Simulation summary

crystal, space group, method, density of states within about 0.2 eV of the Fermi level [states/eV per atom]
intermetallic Ta5Al, Cmmm, SCAN, 0.920